Within r²SCAN + a Boltzmann size-effect model, Co2CaSi2 (No. 139) ((101) surface orientation, in-plane transport direction orthogonal to [010], no grain boundaries, purely diffuse surface scattering) (remark: not checked against measurements; its bulk resistivity comes from a calculation that missed its lab check) is found to have a square-wire resistivity at 295 K (5 nm wide) of 32.3 μΩ cm, a square-wire resistivity at 295 K (10 nm wide) of 20.5 μΩ cm and a square-wire resistivity at 295 K (20 nm wide) of 14.6 μΩ cm.
Within r²SCAN + a Boltzmann size-effect model, Pd2CaP2 (No. 139) ((110) surface orientation, [1-11] transport direction, no grain boundaries, purely diffuse surface scattering) (remark: not checked against measurements; its bulk resistivity comes from a calculation that missed its lab check) is found to have a square-wire resistivity at 295 K (5 nm wide) of 37.3 μΩ cm, a square-wire resistivity at 295 K (10 nm wide) of 26.6 μΩ cm and a square-wire resistivity at 295 K (20 nm wide) of 21.4 μΩ cm.
Within r²SCAN + a Boltzmann size-effect model, face-centered cubic iridium ((111) surface orientation, [10-1] transport direction, no grain boundaries, purely diffuse surface scattering) (remark: not checked against measurements) is found to have a square-wire resistivity at 295 K (5 nm wide) of 10.3 μΩ cm, a square-wire resistivity at 295 K (10 nm wide) of 7.60 μΩ cm and a square-wire resistivity at 295 K (20 nm wide) of 6.13 μΩ cm.
Within r²SCAN + a Boltzmann size-effect model, V2GaC (P63/mmc) ((10-10) top surface, current in that plane and perpendicular to [-12-10], single crystal with fully diffuse surfaces) (remark: not checked against measurements; its bulk resistivity comes from a calculation that missed its lab check) is found to have a square-wire resistivity at 295 K (5 nm wide) of 82.8 μΩ cm, a square-wire resistivity at 295 K (10 nm wide) of 62.5 μΩ cm and a square-wire resistivity at 295 K (20 nm wide) of 52.0 μΩ cm.
MnP-type PdSi (Pnma) ((010) top surface, current in that plane and perpendicular to [100], single crystal with fully diffuse surfaces) was studied in r²SCAN + a Boltzmann size-effect model (remark: not checked against measurements; its bulk resistivity comes from a calculation that missed its lab check), where its square-wire resistivity at 295 K (5 nm wide) equals 35.8 μΩ cm, its square-wire resistivity at 295 K (10 nm wide) equals 26.9 μΩ cm and its square-wire resistivity at 295 K (20 nm wide) equals 21.9 μΩ cm.
Within PBEsol + a Boltzmann size-effect model, NbRh3 (Pm-3m) (averaged over orientations, single crystal with fully diffuse surfaces) (remark: not checked against measurements; its bulk resistivity comes from a calculation that missed its lab check) is found to have a square-wire resistivity at 295 K (5 nm wide) of 26.4 μΩ cm, a square-wire resistivity at 295 K (10 nm wide) of 17.3 μΩ cm, a square-wire resistivity at 295 K (20 nm wide) of 12.6 μΩ cm and a square-wire resistivity at 295 K (50 nm wide) of 9.79 μΩ cm.
Sc2RuIn (P4/mmm) ((101) top surface, current along [010], single crystal with fully diffuse surfaces) was studied in r²SCAN + a Boltzmann size-effect model (remark: not checked against measurements; its bulk resistivity comes from a calculation that missed its lab check), where its square-wire resistivity at 295 K (5 nm wide) equals 37.1 μΩ cm, its square-wire resistivity at 295 K (10 nm wide) equals 28.5 μΩ cm and its square-wire resistivity at 295 K (20 nm wide) equals 23.5 μΩ cm.
Within r²SCAN + a Boltzmann size-effect model, Cu3Au-type Rh3Hf ((111) surface orientation, in-plane transport direction orthogonal to [10-1], no grain boundaries, purely diffuse surface scattering) (remark: not checked against measurements; its bulk resistivity comes from a calculation that missed its lab check) is found to have a square-wire resistivity at 295 K (5 nm wide) of 26.7 μΩ cm, a square-wire resistivity at 295 K (10 nm wide) of 18.9 μΩ cm and a square-wire resistivity at 295 K (20 nm wide) of 14.9 μΩ cm.
CaCu4In (F-43m) ((110) top surface, current in that plane and perpendicular to [1-10], single crystal with fully diffuse surfaces) was studied in r²SCAN + a Boltzmann size-effect model (remark: not checked against measurements; its bulk resistivity comes from a calculation that missed its lab check), where its square-wire resistivity at 295 K (5 nm wide) equals 36.4 μΩ cm, its square-wire resistivity at 295 K (10 nm wide) equals 25.5 μΩ cm and its square-wire resistivity at 295 K (20 nm wide) equals 19.8 μΩ cm.
Within r²SCAN + a Boltzmann size-effect model, epsilon-InAu3 (top surface (111), transport along [10-1], monocrystalline, completely diffuse boundary scattering, cell chosen with a < b) (remark: not checked against measurements; its bulk resistivity comes from a calculation that missed its lab check) is found to have a square-wire resistivity at 295 K (5 nm wide) of 31.0 μΩ cm, a square-wire resistivity at 295 K (10 nm wide) of 20.6 μΩ cm and a square-wire resistivity at 295 K (20 nm wide) of 15.5 μΩ cm.
Within r²SCAN + a Boltzmann size-effect model, B19 CdAu (No. 51) ((100) surface orientation, in-plane transport direction orthogonal to [010], no grain boundaries, purely diffuse surface scattering) (remark: not checked against measurements; its bulk resistivity comes from a calculation that missed its lab check) is found to have a square-wire resistivity at 295 K (5 nm wide) of 30.3 μΩ cm, a square-wire resistivity at 295 K (10 nm wide) of 18.9 μΩ cm and a square-wire resistivity at 295 K (20 nm wide) of 13.2 μΩ cm.
Within r²SCAN + a Boltzmann size-effect model, ZrCo2Si2 (I4/mmm) ((001) top surface, current along [100], single crystal with fully diffuse surfaces) (remark: not checked against measurements; its bulk resistivity comes from a calculation that missed its lab check) is found to have a square-wire resistivity at 295 K (5 nm wide) of 52.5 μΩ cm, a square-wire resistivity at 295 K (10 nm wide) of 35.4 μΩ cm and a square-wire resistivity at 295 K (20 nm wide) of 26.1 μΩ cm.
rhodium silicide (No. 62) (single-crystalline, specularity parameter p = 0, average over crystal orientations) was studied in RPBE + a Boltzmann size-effect model (remark: not checked against measurements; its bulk resistivity comes from a calculation that missed its lab check), where its square-wire resistivity at 295 K (5 nm wide) equals 254 μΩ cm, its square-wire resistivity at 295 K (10 nm wide) equals 188 μΩ cm, its square-wire resistivity at 295 K (20 nm wide) equals 156 μΩ cm and its square-wire resistivity at 295 K (50 nm wide) equals 137 μΩ cm.
Within r²SCAN + a Boltzmann size-effect model, epsilon-InNi ((11-20) surface orientation, [0001] transport direction, no grain boundaries, purely diffuse surface scattering) (remark: not checked against measurements; its bulk resistivity comes from a calculation that missed its lab check) is found to have a square-wire resistivity at 295 K (5 nm wide) of 11.2 μΩ cm, a square-wire resistivity at 295 K (10 nm wide) of 7.39 μΩ cm and a square-wire resistivity at 295 K (20 nm wide) of 5.40 μΩ cm.
Mg2Cu (Fddd) ((011) top surface, current along [100], single crystal with fully diffuse surfaces, with a the shortest axis and c the longest) was studied in r²SCAN + a Boltzmann size-effect model (remark: not checked against measurements; its bulk resistivity comes from a calculation that missed its lab check), where its square-wire resistivity at 295 K (5 nm wide) equals 25.7 μΩ cm, its square-wire resistivity at 295 K (10 nm wide) equals 15.5 μΩ cm and its square-wire resistivity at 295 K (20 nm wide) equals 10.3 μΩ cm.
Within r²SCAN + a Boltzmann size-effect model, α-titanium aluminum carbide 312 (single-crystalline, specularity parameter p = 0, average over crystal orientations) (remark: not checked against measurements; its bulk resistivity comes from a calculation that missed its lab check) is found to have a square-wire resistivity at 295 K (5 nm wide) of 102 μΩ cm, a square-wire resistivity at 295 K (10 nm wide) of 65.9 μΩ cm, a square-wire resistivity at 295 K (20 nm wide) of 47.3 μΩ cm and a square-wire resistivity at 295 K (50 nm wide) of 36.4 μΩ cm.
MgNi2Sn (Fm-3m) ((111) top surface, current in that plane and perpendicular to [10-1], single crystal with fully diffuse surfaces) was studied in r²SCAN + a Boltzmann size-effect model (remark: not checked against measurements; its bulk resistivity comes from a calculation that missed its lab check), where its square-wire resistivity at 295 K (5 nm wide) equals 25.1 μΩ cm, its square-wire resistivity at 295 K (10 nm wide) equals 17.1 μΩ cm and its square-wire resistivity at 295 K (20 nm wide) equals 12.8 μΩ cm.
TiNiSi-type RuScSi (single-crystalline, specularity parameter p = 0, average over crystal orientations) was studied in RPBE + a Boltzmann size-effect model (remark: not checked against measurements; its bulk resistivity comes from a calculation that missed its lab check), where its square-wire resistivity at 295 K (5 nm wide) equals 118 μΩ cm, its square-wire resistivity at 295 K (10 nm wide) equals 101 μΩ cm, its square-wire resistivity at 295 K (20 nm wide) equals 93.5 μΩ cm and its square-wire resistivity at 295 K (50 nm wide) equals 89.1 μΩ cm.
Within r²SCAN + a Boltzmann size-effect model, Al2Y (Fd-3m) ((110) top surface, current in that plane and perpendicular to [1-10], single crystal with fully diffuse surfaces) (remark: not checked against measurements; its bulk resistivity comes from a calculation that missed its lab check) is found to have a square-wire resistivity at 295 K (5 nm wide) of 65.2 μΩ cm, a square-wire resistivity at 295 K (10 nm wide) of 47.1 μΩ cm and a square-wire resistivity at 295 K (20 nm wide) of 37.5 μΩ cm.
Heusler InNi2Mg (single-crystalline, specularity parameter p = 0, average over crystal orientations) was studied in PBEsol + a Boltzmann size-effect model (remark: not checked against measurements; its bulk resistivity comes from a calculation that missed its lab check), where its square-wire resistivity at 295 K (5 nm wide) equals 21.8 μΩ cm, its square-wire resistivity at 295 K (10 nm wide) equals 14.1 μΩ cm, its square-wire resistivity at 295 K (20 nm wide) equals 10.1 μΩ cm and its square-wire resistivity at 295 K (50 nm wide) equals 7.67 μΩ cm.
VIr3 (Pm-3m) ((110) top surface, current along [001], single crystal with fully diffuse surfaces) was studied in r²SCAN + a Boltzmann size-effect model (remark: not checked against measurements; its bulk resistivity comes from a calculation that missed its lab check), where its square-wire resistivity at 295 K (5 nm wide) equals 33.4 μΩ cm, its square-wire resistivity at 295 K (10 nm wide) equals 21.9 μΩ cm and its square-wire resistivity at 295 K (20 nm wide) equals 16.2 μΩ cm.
Within r²SCAN + a Boltzmann size-effect model, Ru2Al3 (I4/mmm) ((001) top surface, current along [100], single crystal with fully diffuse surfaces) (remark: not checked against measurements; its bulk resistivity comes from a calculation that missed its lab check) is found to have a square-wire resistivity at 295 K (5 nm wide) of 20.6 μΩ cm, a square-wire resistivity at 295 K (10 nm wide) of 13.6 μΩ cm and a square-wire resistivity at 295 K (20 nm wide) of 9.91 μΩ cm.
Within RPBE + a Boltzmann size-effect model, B20 AlPt (single-crystalline, specularity parameter p = 0, average over crystal orientations) (remark: not checked against measurements; its bulk resistivity comes from a calculation that missed its lab check; leaves out conduction by topological surface states) is found to have a square-wire resistivity at 295 K (5 nm wide) of 91.3 μΩ cm, a square-wire resistivity at 295 K (10 nm wide) of 58.4 μΩ cm, a square-wire resistivity at 295 K (20 nm wide) of 41.3 μΩ cm and a square-wire resistivity at 295 K (50 nm wide) of 31.1 μΩ cm.
Within r²SCAN + a Boltzmann size-effect model, D022 tantalum trialuminide (No. 139) (D0_22 structure, (111) single crystal, in-plane transport perpendicular to [1-10], fully diffuse surface scattering (p = 0)) (remark: not checked against measurements; its bulk resistivity comes from a calculation that missed its lab check) is found to have a square-wire resistivity at 295 K (5 nm wide) of 115 μΩ cm, a square-wire resistivity at 295 K (10 nm wide) of 73.7 μΩ cm and a square-wire resistivity at 295 K (20 nm wide) of 51.2 μΩ cm.